Calculated properties

a-InGaZnO (In:Ga:Zn = 1:2:1), O atom (bonded to 2 In, 1 Ga and 1 Zn at 1.86 to 2.26 Å), quenched, defect-free, sample ID 2
functional: LAK on r²SCAN geometries
remark: such values missed their lab check; a learned potential made the glass
¹⁷O quadrupole coupling C_Q (eQV_zz/h): 2.91 MHz

amorphous InGaZnO4 of low density (4.75 g/cm³), O atom (bonded to 1 In, 1 Ga and 1 Zn at 1.82 to 2.17 Å), defect-free, quenched sample 5
functional: LAK on r²SCAN geometries
remark: such values missed their lab check; a learned potential made the glass
¹⁷O quadrupole coupling C_Q (eQV_zz/h): 3.61 MHz

SiO<sub>2</sub> on Si<sub>0.75</sub>Ge<sub>0.25</sub>(110) coherently strained to Si, Si dangling bond (backed by three Si, a centre of the Pb family) near the interface, 0.7 Å into the Si0.75Ge0.25 from interface 2, total charge 0, reaction: Si-H → bare Si + H in a nearby bond
functional: RPBE + transition-state theory with a kT/h prefactor
remark: one path at one site in one model; the same calculation in HSE06 missed its lab check
log10 of the zero-point-energy-corrected forward reaction frequency in Hz (s⁻¹) at 125 °C: -17.9
log10 of the zero-point-energy-corrected forward reaction frequency in Hz (s⁻¹) at 400 °C: -5.1
log10 of the ZPE-corrected reverse rate constant in s⁻¹ at 125 °C: 6.0
log10 of the ZPE-corrected reverse rate constant in s⁻¹ at 400 °C: 9.1

bare monoclinic HfO2(001), C atom (in C2H5S; bonded to 3 H and C) of reacted EtSH (split into C2H5S (on Hf) and H (on O)), coverage 0.95 per nm²
functional: r²SCAN ΔSCF on r²SCAN+rVV10 geometries
remark: not checked against measurements; the surface is metastable, as it has a lower form; other products may be lower
C 1s core-electron binding energy shift (ΔCEBE) from C bonded to 3 H and C in an isolated EtSH molecule: -0.72 eV
initial-state part of the C 1s shift (relative to C bonded to 3 H and C in gaseous EtSH): 0.39 eV
final-state (screening) part of the C 1s shift (relative to C bonded to 3 H and C in gaseous EtSH): -1.11 eV

the gas-phase dissociative electron attachment e⁻ + ZnMe(CF3) → Zn(CF3)⁻ + CH3
functional: r²SCAN-D4//ωB97X-D3(BJ)
remark: not checked against measurements
thermodynamic energy threshold E<sub>thr</sub> at 0 K: 1.31 eV

4H-polytype SiC, (0001) surface with bilayer steps, remaining dangling bonds terminated by H, reaction SiH2(g) → SiH2* (addition to dangling bonds; the Si atom bridges the two sites) at an atom of a step's edge and the lower terrace's nearest (bare C and bare Si), periodic surface cell, 2.62 nm²
functional: r²SCAN+rVV10
remark: not checked against measurements; a structure isn't fully relaxed
ΔE<sub>rxn</sub> from the separated reactants to the product: -5.32 eV

bare TiN(100), ordered monolayer of the amine C12H27N (R-NH2 → RNH2*, R = dodecyl)
functional: r²SCAN+rVV10 on rev-vdW-DF2 geometries
remark: not checked against measurements; a small difference, which magnifies errors
incremental reaction energy per added molecule (3.20 → 3.74 nm⁻², negative if exothermic): -1.7 eV
incremental reaction energy per added molecule (3.74 → 4.48 nm⁻², negative if exothermic): -1.6 eV

CH<sub>3</sub>CH<sub>2</sub>CH* → CH<sub>3</sub>CH<sub>2</sub>C* + H* on the Si-terminated TaSi<sub>2</sub>(10-12) surface
functional: harmonic transition-state theory on rev-vdW-DF2
remark: this method missed its lab check on barriers
log₁₀ of the forward rate constant k<sub>f</sub> (s⁻¹) at 200 °C: 9.8
log₁₀ of the forward rate constant k<sub>f</sub> (s⁻¹) at 300 °C: 10.4
log₁₀ of the forward rate constant k<sub>f</sub> (s⁻¹) at 400 °C: 10.8
common logarithm of the rate constant of the back reaction in s⁻¹ per site, at 300 °C and unit coverages: 7.4

methylated amorphous SiO2 (a model of SiOCH), with 2.8 Si-CH3 and 1.4 OH per nm², carrying the product of O-H* + RuCp2 → O-Ru(C5H5)* + CpH, reaction Ru(C5H5)* + H2 → RuH* + CpH, simulation cell cross-section 1.45 nm²
functional: ωB97M-V//r²SCAN+rVV10
remark: not checked against measurements; one patch of a glass that a learned potential made; the slab may have a lower form
reaction energy with the products still adsorbed, referenced to the separated reactants: 0.13 eV
E(separated products) − E(separated reactants): 2.78 eV
desorption energy of the gaseous by-product: 2.65 eV

amorphous Ta<sub>2</sub>O<sub>5</sub> surface bearing 4.7 OH groups per nm², reaction [C4H9O3P]H* + MoCl5 → [C4H9O3P]MoCl4* + HCl at a full inhibitor layer of butylphosphonic acid (bound by BuPO3H2 + OH* → PC4H10O3* + H2O; 4.7 per nm²), simulation cell cross-section 1.27 nm²
functional: HSE06-D3(BJ)//r²SCAN+rVV10
remark: not checked against measurements; an unconfirmed saddle; one patch of a glass that a learned potential made; the slab has a lower form
saddle-point energy relative to the isolated reactants: 1.88 eV
E<sub>a</sub> from the adsorbed state: 2.59 eV

cubic NiAs<sub>2</sub>, r2SCAN-relaxed structure
functional: HSE06 + Boltzmann transport with a constant mean free path
remark: the same calculation in r2SCAN missed its lab check
ordinary low-field Hall coefficient R<sub>H</sub> at 295 K (negative for electrons): 22.4 ×10⁻¹⁰ m³/C

alpha-Al2O3 (R-3c), Co on Al's site, charge -1, 3 unpaired electrons
functional: PBEsol
Co self-force constant along the softest principal axis: 11.7 eV/Å²
intermediate principal value of the onsite force-constant tensor Φ<sub>ii</sub> of the cobalt atom: 17.2 eV/Å²
on-site IFC of Co (stiffest axis): 17.2 eV/Å²

tetragonal (P42/nmc) ZrO2 with Si on 3.12% of the cation sites and uncompensated vacancies on 3.12% of the O sites, stress-free, one quasi-random Zr31SiO62 cell
functional: PBEsol
remark: not checked against measurements
ε<sub>∞</sub> (mean): 6.03

a-InGaZnO (In:Ga:Zn = 1:3:6), O atom (neighbours Zn at 1.91 Å (which has 3 O), Zn at 2.00 Å (5 O), Zn at 2.01 Å (3 O), Zn at 2.14 Å (4 O); 2.72 Å from the defect) at an O vacancy holding two H (charge 0; as two H on metals; the missing O was bonded to 1 In, 1 Ga and 2 Zn; nearest metals Ga at 1.8 Å, Zn at 1.8 Å, Zn at 2.5 Å, In at 2.9 Å and Zn at 3.5 Å)
functional: HSE06 on r²SCAN geometries
remark: such values missed their lab check; a learned potential made the glass; includes a lasting rearrangement of the glass
¹⁷O quadrupole coupling C_Q (eQV_zz/h): -3.10 MHz
asymmetry parameter η of the electric field gradient tensor: 0.39

Si2N2O (Cmc21), vacancy of Si, charge -1, spin 1/2, about C1 symmetry, nucleus: O with 2 Si at 1.63 to 1.81 Å, 3.05 Å from the atom with the most spin
functional: PBEsol on HSE06 geometries
remark: this charge is never the stable one
isotropic hyperfine interaction with the oxygen-17 nucleus: -8.94 MHz
b(¹⁷O) in A∥ = a + 2b: -2.86 MHz
¹⁷O quadrupole coupling constant: -5.86 MHz
spin density integrated over the atom's Voronoi cell: 0.018 electrons

monoclinic (P21/c) ZrO2 with uncompensated vacancies on 1.56% of the O sites, clamped to the polar phase's (111) plane at 0% biaxial strain, in its own lowest orientation, Zr32O63 cell
functional: LDA
remark: not checked against measurements; the monoclinic phase is strongly distorted
average clamped static dielectric constant: 25.8
out-of-plane static dielectric constant at constant strain, long axis about 55° and twofold axis about 55° off the film normal, the normal lying in its acute angle: 23.2
ε<sub>∞</sub> (mean): 5.53
lowest principal static dielectric constant at constant strain: 17.7
middle eigenvalue of the static dielectric tensor at fixed strain: 24.1
largest eigenvalue of the static dielectric tensor at fixed strain: 35.7

gas-phase reaction Co(C2H4)(CO)2(NO) → Co(CO)2(NO) + C2H4
functional: ωB97M(2)//PBE0-D3(BJ)
remark: this method missed its lab check; the functionals disagree widely; far from the other functionals
bond strength as the dissociation enthalpy at T = 298 K: 199.8 kJ mol⁻¹

the reaction cyclo[C(CHCH2)CCHCHCH]* → cyclo[C(CH)CCHCHCH]* + CH2* on Si-terminated IrSi(011) (axes b < a < c)
functional: harmonic transition-state theory on RPBE//rev-vdW-DF2
log₁₀ of the forward rate constant k<sub>f</sub> (s⁻¹) at 200 °C: 1.3
log₁₀ of the forward rate constant k<sub>f</sub> (s⁻¹) at 300 °C: 3.5
log₁₀ of the forward rate constant k<sub>f</sub> (s⁻¹) at 400 °C: 5.1
common logarithm of the rate constant of the back reaction in s⁻¹ per site, at 300 °C and unit coverages: 4.3

gaseous Se(tBu)Cl, name: (tert-butyl)chloroselenium
functional: ωB97M-V//ωB97X-D3(BJ)
E(cation//cation) − E(cation//neutral): -0.11 eV

12.5% Ce-substituted monoclinic HfO<sub>2</sub>, P21/c, with dopant layers occupying successive neighbouring cation planes perpendicular to c of the polar phase, unstrained Hf<sub>28</sub>Ce<sub>4</sub>O<sub>64</sub> supercell
functional: r²SCAN+rVV10
mean q<sub>B</sub>(Ce): 2.40 e
mean q<sub>B</sub>(Hf): 2.72 e
mean q<sub>B</sub>(O): -1.34 e

wurtzite AlN alloyed with In at 8.33% of the cation sites, (0001) thin film under +3% biaxial strain, one quasirandom Al<sub>44</sub>In<sub>4</sub>N<sub>48</sub> supercell
functional: PBEsol
remark: the same calculation in r2SCAN+rVV10 missed its lab check
high-frequency dielectric constant perpendicular to the c axis: 4.88
electronic contribution-only relative permittivity ε<sub>∞</sub>,33, 3 ∥ c: 5.06

an interstitial O2 molecule in amorphous In-Zn oxide (In:Zn = 1:5), at a site beside a void where it rests at charge 0 as a triplet O2 molecule, with O bonded to Zn at 2.35 Å, Zn at 2.46 Å, and O bonded to Zn at 2.43 Å, Fermi level at the conduction band minimum, against O2 gas
functional: r2SCAN
remark: a learned potential made the glass; not checked against measurements, and a related check on crystals missed; without dispersion; one site in one model
formation energy of the defect in the 0 charge state: 1.36 eV
formation energy of the defect in the -1 charge state: 0.92 eV
formation energy of the defect in the -2 charge state: 0.66 eV

H/Si(111) (1 ML, on-top sites), ordered monolayer of the alkyne C10H18 (Si-H* + R-C≡CH → Si-CH=CHR*, R = octyl), areal density 3.91 nm⁻², 2-molecule supercell
functional: r²SCAN+rVV10 on rev-vdW-DF2 geometries
remark: this kind of calculation missed its lab check; such changes were mostly too negative
work function change upon coating (vacuum level shift, no band bending): -0.99 eV

gaseous Ga(Me-amd), name: (N,N'-dimethylacetamidinato)gallium
functional: r²SCAN-D4//ωB97X-D3(BJ)
remark: not checked against measurements; the ion is at best metastable; a dipole-bound anion wouldn't show in this basis
EA (adiabatic, to the rearranged anion): -0.08 eV

MoOCl<sub>4</sub>* → MoOCl<sub>3</sub>* + Cl* on Mo(110) precovered with 5.3 Cl/nm², cell cross-section 1.12 nm^2
functional: harmonic transition-state theory on r²SCAN+rVV10//rev-vdW-DF2
remark: the same calculation in rev-vdW-DF2 missed its lab check on clean surfaces' barriers; the layer rearranges into a higher form than its reference, and a lower one may exist; it may split as it lands
log₁₀ of the forward rate constant k<sub>f</sub> (s⁻¹) at 200 °C: 10.3
log₁₀ of the forward rate constant k<sub>f</sub> (s⁻¹) at 300 °C: 10.8
log₁₀ of the forward rate constant k<sub>f</sub> (s⁻¹) at 400 °C: 11.1
common logarithm of the rate constant of the back reaction in s⁻¹ per site, at 300 °C and unit coverages: 5.7

the reaction CH3CHOH* → CH2CHOH* + H* on Ir(111)
functional: harmonic transition-state theory on r²SCAN+rVV10//rev-vdW-DF2
remark: the same calculation in rev-vdW-DF2 missed its lab check on barriers
log₁₀ of the forward rate constant k<sub>f</sub> (s⁻¹) at 200 °C: 8.2
log₁₀ of the forward rate constant k<sub>f</sub> (s⁻¹) at 300 °C: 9.0
log₁₀ of the forward rate constant k<sub>f</sub> (s⁻¹) at 400 °C: 9.5
common logarithm of the rate constant of the back reaction in s⁻¹ per site, at 300 °C and unit coverages: 6.0

the aqueous oxidation of the Ge-Si bond of Ge(SiH3)(OH)2-SiH3 (a cluster model of SiGe) by HO2⁻, 3 further explicit waters, etchant at 1 mol/L, multistep oxidation
functional: ωB97M-V/C-PCM//B3LYP-D4
remark: this method missed its lab check; the change with temperature is unreliable; another path, with a much lower barrier, may be taken instead; ωB97M-V's barriers for Ge and SiGe are far above those from measured etch rates
lg(k/s⁻¹) per bond from Eyring theory at 80 °C and c(etchant) = 1 mol/L: 6.9

gas-phase reaction ZrF4(SMe2) → ZrF4 + Me2S
functional: a collision-limit estimate on r²SCAN-D4//PBE0-D3(BJ)
remark: not checked against measurements
upper-limit estimate of log10(k<sub>∞</sub> / s⁻¹) at T = 200 °C: 9.6
upper-limit estimate of log10(k<sub>∞</sub> / s⁻¹) at T = 300 °C: 11.0
upper-limit estimate of log10(k<sub>∞</sub> / s⁻¹) at T = 400 °C: 11.9

decomposition of *CH<sub>2</sub>C(C)CHCHC to *CHCHC and *CH<sub>2</sub>CC over ScSi(010) terminated by both Sc and Si (lattice constants c < a < b)
functional: rev-vdW-DF2
remark: not checked against measurements
reaction energy at infinite separation of the adsorbed species: 0.42 eV

the reaction SiBr2CH3* → SiBrCH3* + Br* on Si-terminated tetragonal WSi2(112)
functional: harmonic transition-state theory on r²SCAN+rVV10//rev-vdW-DF2
remark: the same calculation in rev-vdW-DF2 missed its lab check on barriers; no saddle, as the path falls straight to the products
log₁₀ of the forward rate constant k<sub>f</sub> (s⁻¹) at 200 °C: 8.3
log₁₀ of the forward rate constant k<sub>f</sub> (s⁻¹) at 300 °C: 9.0
log₁₀ of the forward rate constant k<sub>f</sub> (s⁻¹) at 400 °C: 9.5
common logarithm of the rate constant of the back reaction in s⁻¹ per site, at 300 °C and unit coverages: 4.5

Ga vacancy containing extra H near the interface of amorphous HfO<sub>2</sub> on amorphous InGa<sub>3</sub>Zn<sub>2</sub>O<sub>8</sub>, at a depth of 3.0 Å in amorphous InGa<sub>3</sub>Zn<sub>2</sub>O<sub>8</sub> from interface 1
functional: TASK
remark: one site in one model; a metastable level in HSE06; the glass itself may hold the carrier; the passivant doesn't stay bonded at the defect; includes a wider rearrangement of the stack; its depth differs with its charge; the same calculation in HSE06 missed its lab check
E(+1/0) − E<sub>V</sub>, with E<sub>V</sub> of amorphous InGa<sub>3</sub>Zn<sub>2</sub>O<sub>8</sub>: 1.73 eV

Cu cluster with 6 atoms on Cu(100), lowest-energy structure found, unreacted with the surface
functional: RPBE
remark: the same calculation in r2SCAN+rVV10 missed its lab check; a larger cell may hold a lower, longer shape
E<sub>b</sub>/n relative to isolated adatoms (positive = attractive): 0.30 eV
detachment energy of one atom to an isolated adatom: 0.46 eV
formation energy per atom relative to the bulk metal: 0.25 eV
E<sub>bind</sub> per atom, free-atom reference (positive = stable): 2.79 eV
splitting energy into 4-atom + 2-atom adsorbed clusters: 0.46 eV
splitting energy into 3-atom + 3-atom adsorbed clusters: 0.51 eV